crystal, case, functional, remark, result
"In-Ga-Zn oxide (amorphous, 4:2:3 metal atomic ratio)", "Zn atom (bonded to 4 O; 2.89 Å from the defect) at an O vacancy holding one H (charge -1; as H on metal; the missing O was bonded to 1 In, 1 Ga and 2 Zn; nearest metals In at 1.4 Å, In at 2.1 Å, In at 2.1 Å, Zn at 3.0 Å and Ga at 3.4 Å)", r2SCAN meta-GGA, "not checked against measurements; a learned potential made the glass; metals trap two of the electrons, and in HSE06 such forms are almost never as stable as charge +1; without the cell's charged background, about 0.2 eV higher per unit of positive charge; with the core hole its sign may differ", "initial-state chemical shift of the Zn 1s binding energy from its mean in the defect-free film 0.11 eV; Zn 1s binding energy shift in the initial-state approximation, relative to the same atom without the defect -0.24 eV"
amorphous InGaZnO4, "Zn atom (bonded to 5 O; to 4 O without the defect; 3.43 Å from the defect) at an O vacancy holding one H (charge -1; as H on metal; the missing O was bonded to 2 In and 2 Zn; nearest metals Zn at 1.6 Å, Zn at 2.2 Å, In at 2.3 Å, In at 2.6 Å and Zn at 3.1 Å)", r2SCAN meta-GGA, "not checked against measurements; a learned potential made the glass; it may ionize in a larger cell; metals trap two of the electrons, and in HSE06 such forms are almost never as stable as charge +1; includes a lasting rearrangement of the glass; without the cell's charged background, about 0.2 eV higher per unit of positive charge; with the core hole its sign may differ", "initial-state chemical shift of the Zn 1s binding energy from its mean in the defect-free film 0.21 eV; Zn 1s binding energy shift in the initial-state approximation, relative to the same atom without the defect 0.11 eV"
"In-Ga-Zn oxide (amorphous, 1:2:1 metal atomic ratio)", "Zn atom (bonded to 4 O; 3.29 Å from the defect) at an O vacancy holding one H (charge -1; as H on metal; the missing O was bonded to 1 In, 2 Ga and 1 Zn; nearest metals Zn at 1.8 Å, In at 2.2 Å, Ga at 2.4 Å, Ga at 3.1 Å and Zn at 3.4 Å)", r2SCAN meta-GGA, "not checked against measurements; a learned potential made the glass; it may ionize in a larger cell; metals trap two of the electrons, and in HSE06 such forms are almost never as stable as charge +1; without the cell's charged background, about 0.2 eV higher per unit of positive charge; with the core hole its sign may differ", "initial-state chemical shift of the Zn 1s binding energy from its mean in the defect-free film 0.03 eV; Zn 1s binding energy shift in the initial-state approximation, relative to the same atom without the defect 0.46 eV"
amorphous In-Ga-Zn oxide (In:Ga:Zn = 3:1:2), "Zn atom (bonded to 4 O; 2.48 Å from the defect) at interstitial H (charge -1; as a hydroxyl; nearest metals Zn at 2.5 Å, Ga at 2.6 Å, Zn at 2.6 Å, Zn at 2.6 Å and In at 2.7 Å)", r2SCAN meta-GGA, "not checked against measurements; a learned potential made the glass; it may ionize in a larger cell; metals trap two of the electrons, and in HSE06 such forms are almost never as stable as charge +1; includes a lasting rearrangement of the glass; without the cell's charged background, about 0.2 eV higher per unit of positive charge; with the core hole its sign may differ", "initial-state chemical shift of the Zn 1s binding energy from its mean in the defect-free film 0.40 eV; Zn 1s binding energy shift in the initial-state approximation, relative to the same atom without the defect 0.14 eV"
a-In-Zn-O (cation ratio In:Zn = 1:5), "Zn atom (neighbours O at 1.93, 1.94, 2.00 and 2.05 Å; nearest metal Zn at 2.85 Å; 2.49 Å from the defect) at interstitial H (charge +1; as a hydroxyl; nearest metals Zn at 2.5 Å, Zn at 2.5 Å, Zn at 2.6 Å, Zn at 2.7 Å and Zn at 2.8 Å)", r2SCAN meta-GGA, "not checked against measurements; a learned potential made the glass; includes a lasting rearrangement of the glass; without the cell's charged background, about 0.2 eV higher per unit of positive charge; with the core hole its sign may differ", "initial-state chemical shift of the Zn 1s binding energy from its mean in the defect-free film 0.27 eV; Zn 1s binding energy shift in the initial-state approximation, relative to the same atom without the defect 0.18 eV"
"In-Ga-Zn oxide (amorphous, 1:3:6 metal atomic ratio)", "Zn atom (bonded to 4 O; 3.99 Å from the defect) at an O vacancy holding one H (charge -1; as H on metal; the missing O was bonded to 1 In, 2 Ga and 1 Zn; nearest metals Ga at 1.7 Å, Ga at 1.7 Å, Zn at 1.9 Å, In at 2.6 Å and Ga at 3.2 Å)", r2SCAN meta-GGA, "not checked against measurements; a learned potential made the glass; metals trap two of the electrons, and in HSE06 such forms are almost never as stable as charge +1; without the cell's charged background, about 0.2 eV higher per unit of positive charge; with the core hole its sign may differ", "initial-state chemical shift of the Zn 1s binding energy from its mean in the defect-free film -0.30 eV; Zn 1s binding energy shift in the initial-state approximation, relative to the same atom without the defect 0.01 eV"
"In-Ga-Zn oxide (amorphous, 5:1:6 metal atomic ratio)", "Zn atom (bonded to 5 O; to 4 O without the defect; 2.76 Å from the defect) at interstitial H (charge -1; as a hydroxyl; nearest metals Zn at 2.3 Å, Zn at 2.4 Å, Zn at 2.8 Å, Zn at 2.8 Å and In at 2.8 Å)", r2SCAN meta-GGA, "not checked against measurements; a learned potential made the glass; it may ionize in a larger cell; metals trap two of the electrons, and in HSE06 such forms are almost never as stable as charge +1; includes a lasting rearrangement of the glass; without the cell's charged background, about 0.2 eV higher per unit of positive charge; with the core hole its sign may differ", "initial-state chemical shift of the Zn 1s binding energy from its mean in the defect-free film 0.09 eV; Zn 1s binding energy shift in the initial-state approximation, relative to the same atom without the defect -0.20 eV"
"In-Ga-Zn oxide (amorphous, 1:1:4 metal atomic ratio)", "Zn atom (neighbours O at 1.91 and 1.93 Å; H at 1.64 Å; nearest metal Zn at 2.57 Å; 1.64 Å from the defect) at an O vacancy holding one H (charge -1; as H on metal; the missing O was bonded to 4 Zn; nearest metals Zn at 1.1 Å, Zn at 1.6 Å, Zn at 2.2 Å, Zn at 3.2 Å and Zn at 3.3 Å)", r2SCAN meta-GGA, "not checked against measurements; a learned potential made the glass; metals trap two of the electrons, and in HSE06 such forms are almost never as stable as charge +1; includes a lasting rearrangement of the glass; without the cell's charged background, about 0.2 eV higher per unit of positive charge; with the core hole its sign may differ", "initial-state chemical shift of the Zn 1s binding energy from its mean in the defect-free film 0.98 eV; Zn 1s binding energy shift in the initial-state approximation, relative to the same atom without the defect 1.15 eV"
a-In-Zn-O (cation ratio In:Zn = 1:3), "Zn atom (bonded to 4 O; to 3 O without the defect; 2.80 Å from the defect) at an O vacancy (charge +2; the missing O was bonded to 2 In and 2 Zn; nearest metals In at 1.6 Å, Zn at 2.8 Å, In at 2.8 Å, Zn at 3.2 Å and Zn at 3.2 Å)", r2SCAN meta-GGA, "not checked against measurements; a learned potential made the glass; includes a lasting rearrangement of the glass; without the cell's charged background, about 0.2 eV higher per unit of positive charge; with the core hole its sign may differ", "initial-state chemical shift of the Zn 1s binding energy from its mean in the defect-free film 0.40 eV; Zn 1s binding energy shift in the initial-state approximation, relative to the same atom without the defect -0.02 eV"
a-In-Zn-O (cation ratio In:Zn = 1:1), "Zn atom (bonded to 4 O; 2.88 Å from the defect) at interstitial H (charge -1; as a hydroxyl; nearest metals Zn at 2.4 Å, Zn at 2.6 Å, Zn at 2.7 Å, Zn at 2.7 Å and Zn at 2.9 Å)", r2SCAN meta-GGA, "not checked against measurements; a learned potential made the glass; it may ionize in a larger cell; metals trap two of the electrons, and in HSE06 such forms are almost never as stable as charge +1; includes a lasting rearrangement of the glass; without the cell's charged background, about 0.2 eV higher per unit of positive charge; with the core hole its sign may differ", "initial-state chemical shift of the Zn 1s binding energy from its mean in the defect-free film 0.04 eV; Zn 1s binding energy shift in the initial-state approximation, relative to the same atom without the defect 0.20 eV"
"In-Ga-Zn oxide (amorphous, 2:1:3 metal atomic ratio)", "Zn atom (bonded to 4 O; 3.88 Å from the defect) at an O vacancy holding one H (charge +1; as H on metal; the missing O was bonded to 1 In, 1 Ga and 2 Zn; nearest metals Ga at 1.8 Å, Zn at 2.0 Å, Zn at 2.4 Å, In at 2.6 Å and Zn at 3.5 Å)", r2SCAN meta-GGA, "not checked against measurements; a learned potential made the glass; without the cell's charged background, about 0.2 eV higher per unit of positive charge; with the core hole its sign may differ", "initial-state chemical shift of the Zn 1s binding energy from its mean in the defect-free film 0.34 eV; Zn 1s binding energy shift in the initial-state approximation, relative to the same atom without the defect 0.31 eV"
"In-Ga-Zn oxide (amorphous, 5:1:3 metal atomic ratio)", "Zn atom (bonded to 4 O; 2.90 Å from the defect) at an O vacancy (charge +2; the missing O was bonded to 3 In; nearest metals In at 2.3 Å, In at 2.6 Å, In at 2.6 Å, Zn at 2.9 Å and In at 2.9 Å)", r2SCAN meta-GGA, "not checked against measurements; a learned potential made the glass; without the cell's charged background, about 0.2 eV higher per unit of positive charge; with the core hole its sign may differ", "initial-state chemical shift of the Zn 1s binding energy from its mean in the defect-free film 0.42 eV; Zn 1s binding energy shift in the initial-state approximation, relative to the same atom without the defect 0.36 eV"
a-Ga-Zn-O (cation ratio Ga:Zn = 1:2), "Zn atom (bonded to 5 O; 3.81 Å from the defect) at interstitial H (charge -1; as a hydroxyl; nearest metals Zn at 2.4 Å, Ga at 2.5 Å, Zn at 2.5 Å, Zn at 2.5 Å and Ga at 3.0 Å)", r2SCAN meta-GGA, "not checked against measurements; a learned potential made the glass; metals trap two of the electrons, and in HSE06 such forms are almost never as stable as charge +1; without the cell's charged background, about 0.2 eV higher per unit of positive charge; with the core hole its sign may differ", "initial-state chemical shift of the Zn 1s binding energy from its mean in the defect-free film -0.17 eV; Zn 1s binding energy shift in the initial-state approximation, relative to the same atom without the defect 0.12 eV"
"In-Ga-Zn oxide (amorphous, 2:1:2 metal atomic ratio)", "Zn atom (bonded to 5 O; 3.84 Å from the defect) at an O vacancy holding one H (charge +1; as H on metal; the missing O was bonded to 1 In, 1 Ga and 1 Zn; nearest metals Ga at 1.8 Å, Zn at 1.9 Å, In at 2.2 Å, In at 3.5 Å and Ga at 3.5 Å)", r2SCAN meta-GGA, "not checked against measurements; a learned potential made the glass; without the cell's charged background, about 0.2 eV higher per unit of positive charge; with the core hole its sign may differ", "initial-state chemical shift of the Zn 1s binding energy from its mean in the defect-free film -0.55 eV; Zn 1s binding energy shift in the initial-state approximation, relative to the same atom without the defect 0.06 eV"
"In-Ga-Zn oxide (amorphous, 1:1:2 metal atomic ratio)", "Zn atom (bonded to 4 O; 3.34 Å from the defect) at interstitial H (charge -1; as a hydroxyl; nearest metals Zn at 2.3 Å, Zn at 2.3 Å, Ga at 2.5 Å, Ga at 2.8 Å and In at 3.0 Å)", r2SCAN meta-GGA, "not checked against measurements; a learned potential made the glass; metals trap two of the electrons, and in HSE06 such forms are almost never as stable as charge +1; without the cell's charged background, about 0.2 eV higher per unit of positive charge; with the core hole its sign may differ", "initial-state chemical shift of the Zn 1s binding energy from its mean in the defect-free film -0.18 eV; Zn 1s binding energy shift in the initial-state approximation, relative to the same atom without the defect -0.04 eV"
"In-Ga-Zn oxide (amorphous, 3:1:1 metal atomic ratio)", "Zn atom (bonded to 4 O; 3.79 Å from the defect) at an O vacancy (charge 0; the missing O was bonded to 3 In and 1 Ga; nearest metals Ga at 1.6 Å, In at 1.8 Å, In at 2.4 Å, In at 2.7 Å and In at 3.4 Å)", r2SCAN meta-GGA, not checked against measurements; a learned potential made the glass; with the core hole its sign may differ, "initial-state chemical shift of the Zn 1s binding energy from its mean in the defect-free film 0.22 eV; Zn 1s binding energy shift in the initial-state approximation, relative to the same atom without the defect 0.10 eV"
a-Ga-Zn-O (cation ratio Ga:Zn = 1:1), "Zn atom (bonded to 5 O; 3.71 Å from the defect) at interstitial H (charge -1; as H on metal; nearest metals Zn at 1.6 Å, Ga at 2.6 Å, Zn at 2.6 Å, Zn at 3.0 Å and Ga at 3.1 Å)", r2SCAN meta-GGA, "not checked against measurements; a learned potential made the glass; usually not the lowest form at this charge; without the cell's charged background, about 0.2 eV higher per unit of positive charge; with the core hole its sign may differ", "initial-state chemical shift of the Zn 1s binding energy from its mean in the defect-free film -0.31 eV; Zn 1s binding energy shift in the initial-state approximation, relative to the same atom without the defect 0.02 eV"
a-In-Zn-O (cation ratio In:Zn = 2:1), "Zn atom (bonded to 4 O; 3.23 Å from the defect) at an O vacancy (charge +2; the missing O was bonded to 3 In and 1 Zn; nearest metals In at 2.1 Å, In at 2.2 Å, Zn at 2.3 Å, In at 2.7 Å and Zn at 3.2 Å)", r2SCAN meta-GGA, "not checked against measurements; a learned potential made the glass; includes a lasting rearrangement of the glass; without the cell's charged background, about 0.2 eV higher per unit of positive charge; with the core hole its sign may differ", "initial-state chemical shift of the Zn 1s binding energy from its mean in the defect-free film 0.38 eV; Zn 1s binding energy shift in the initial-state approximation, relative to the same atom without the defect 0.46 eV"
a-Ga-Zn-O (cation ratio Ga:Zn = 1:5), "Zn atom (bonded to 3 O; to 4 O without the defect; 1.57 Å from the defect) at an O vacancy (charge 0; the missing O was bonded to 1 Ga and 3 Zn; nearest metals Zn at 1.3 Å, Zn at 1.6 Å, Zn at 1.8 Å, Ga at 2.3 Å and Zn at 3.3 Å)", r2SCAN meta-GGA, not checked against measurements; a learned potential made the glass; with the core hole its sign may differ, "initial-state chemical shift of the Zn 1s binding energy from its mean in the defect-free film 0.61 eV; Zn 1s binding energy shift in the initial-state approximation, relative to the same atom without the defect 0.77 eV"
"In-Ga-Zn oxide (amorphous, 1:3:2 metal atomic ratio)", "Zn atom (neighbours O at 2.01, 2.02, 2.07, 2.13 and 2.25 Å; nearest metal Zn at 2.68 Å), non-defective cell, melt-quench realization 4", r2SCAN meta-GGA, not checked against measurements; a learned potential made the glass, initial-state chemical shift of the Zn 1s binding energy from its mean in the defect-free film -0.14 eV
"In-Ga-Zn oxide (amorphous, 2:1:1 metal atomic ratio)", "Zn atom (with a share of the trapped electrons; neighbours O at 1.93, 2.01 and 2.22 Å; nearest metal Ga at 2.37 Å; 4.56 Å from the defect) at an O vacancy holding one H (charge -1; as H on metal; the missing O was bonded to 3 In and 1 Ga; nearest metals In at 1.8 Å, In at 2.4 Å, Ga at 2.6 Å, In at 3.5 Å and In at 3.6 Å)", r2SCAN meta-GGA, "not checked against measurements; a learned potential made the glass; it may ionize in a larger cell; metals trap two of the electrons, and in HSE06 such forms are almost never as stable as charge +1; includes a lasting rearrangement of the glass; without the cell's charged background, about 0.2 eV higher per unit of positive charge; with the core hole its sign may differ", "initial-state chemical shift of the Zn 1s binding energy from its mean in the defect-free film 0.42 eV; Zn 1s binding energy shift in the initial-state approximation, relative to the same atom without the defect 0.48 eV"